First-principles data

With r2SCAN, we obtain for an excess Mg atom in non-crystalline HfO2 (charge +2, Fermi level at mid-gap, mean over cells' lowest sites) (remark: not checked against measurements; a learned potential made the glass; the glass settled further in some cells) a solution energy referenced to bulk Mg of -2.80 eV and a solution energy relative to a free magnesium atom of -4.51 eV.

With optB88-vdW//rev-vdW-DF2, we obtain for the elementary step IrCl(CO)3* → Ir(CO)3* + Cl* on Zn-covered Ir(111) with 15.5 preadsorbed Zn atoms per nm² (1.03 nm² cell) (remark: the same calculation in rev-vdW-DF2 missed its lab check on clean surfaces' barriers; it may split as it lands; DFT didn't follow the whole path) an energy barrier for the surface reaction from the adsorbed initial state of 0.18 eV.

Calculations on CO adsorbed on GaN(0001) with 3/4 ML F (three F per four top Ga atoms) (coverage 0.95 per nm², intact) with r2SCAN+rVV10 (remark: the slab has an unscreened polarization field) yield a minimum C-Ga distance between adsorbate C and surface Ga of 2.12 Å and a largest Δr(C–O) upon adsorption of -0.010 Å.

With r2SCAN, we obtain for Ru substituting for Al at the coincidence interface of Al-terminated θ-CuAl2(001) with Ti(0001) (substituting on the most open Al site, one solute atom per 1.08 nm², matched at 3:15 surface cells, rotated by 15°, Ti strained by 0.1% and -3.6%) (remark: not checked against measurements; an idealized interface, with no sites tried inside the Ti; the partner has distorted; the host has moments that may be an artifact; the interface was relaxed in a higher electronic state) a segregation energy relative to a substitutional site in bulk CuAl2 (negative = favorable segregation) of -0.58 eV.